Calculated properties

According to HSE06 on r2SCAN geometries, an O atom (neighbours Ga at 1.85 Å (which has 5 O), In at 2.09 Å (5 O), In at 2.12 Å (4 O); 2.53 Å from the defect) at an O vacancy holding one H (charge +1; as H on metal; the missing O was bonded to 2 In, 1 Ga and 1 Zn; nearest metals In at 2.0 Å, In at 2.1 Å, Ga at 2.7 Å, Zn at 2.9 Å and Zn at 3.0 Å) in amorphous 3:2:1 indium-gallium-zinc oxide (remark: such values missed their lab check; a learned potential made the glass) has a ¹⁷O NMR quadrupolar coupling parameter C_Q of 5.28 MHz and a quadrupolar asymmetry parameter η_Q of 0.05.
At the PBEsol level, the band of the bend of OH bonded to Si (mixed with the Si-O stretch of OH bonded to Si; 3 modes per cell) at the reacting site before the step O-H* + HfCl4 → O-HfCl3* + HCl on Si(100)-(2×1):H,OH (one of each per dimer, OH at the same end of every dimer in a row) (1.2 nm² surface cell) shows an intensity-weighted mean harmonic frequency of 885 cm⁻¹.
According to PBEsol ΔSCF on r2SCAN+rVV10 geometries, a Mg atom (in C5H5Mg; bonded to 5 C, and to 3 O of the surface) of the adsorbed product of the step O-H* + MgCp2 → O-Mg(C5H5)* + CpH on hydroxylated monoclinic HfO2(001) surface (7.6 bridging OH/nm²) (θ = 0.95 nm⁻²) (remark: its lab check passed, but had no case like this; its calibration, in a metal, may not carry over; the product may have lower forms) has a Mg 2p3/2 BE (vs. E_vac of the adsorbate-free surface, one-point calibration to experiment) of 54.78 eV.
According to r2SCAN+rVV10, a top Sc atom (originally bonded to 5 F) carrying 2 dmae (the surface has 2 F fewer; dmae = 2-dimethylaminoethoxide) on ScF3(100) at its fivefold site (1.62 nm² cell) (remark: a state may be metastable; includes a rearrangement of the surface) has a Bader charge of the Sc atom of 2.23 e, a total Bader charge of the ligands of -1.15 e, an outward shift of the Sc atom of 0.00 Å, a smallest bond length linking the scandium atom to the surface of 2.00 Å and a no. of Sc-surface bonds left of 4.
At the RPBE//r2SCAN+rVV10 level, the reaction AsH3(g) + Cl* → AsH2* + HCl(g) (exchange with a surface group; the two bonds swap partners) at a surface Ge atom on Cl-covered Ge(001)-2×1 (2.56 nm² cell) (remark: not checked against measurements; a higher saddle may lie on the way; the saddle covers only a later part of the step; the saddle covers only part of the step) shows a reverse barrier from the adsorbed products of 0.68 eV.
According to LC-ωPBE-D3(BJ)/SMD//B3LYP-D4, the reaction of F⁻(aq) with the silicon nitride model cage Si4(NH)6 that breaks the Si–N bond of SiF-NH at one corner (remaining corners terminated with H) (microsolvated by 3 extra waters, 1 mol/L etchant, associative route) (remark: this method missed its lab check) has a Gibbs energy ΔG at 25 °C of the third intermediate (an adduct) referenced to infinitely separated reactants of 42.1 kJ mol⁻¹.
At the r2SCAN+rVV10 level, polar orthorhombic HfO2 (space group Pca2_1) with 3.12% of the cations replaced by Sr and 6.25% by Nb (stress-free, Hf29Nb2SrO64 SQS supercell, one configuration) shows a volume per cation site of 33.30 Å3 and a mean displacement of the anions along the polar axis from the cubic fluorite positions of 0.289 Å.
At the r2SCAN level, an O atom (neighbours Zn at 1.94 Å (which has 4 O), Zn at 1.95 Å (5 O), In at 2.08 Å (6 O), In at 2.45 Å (6 O)) in amorphous 3:1:1 indium-gallium-zinc oxide (melt-quench model no. 6, without defects) (remark: not checked against measurements; a learned potential made the glass) shows an initial-state chemical shift of the O 1s binding energy from its mean in the defect-free film of -0.30 eV.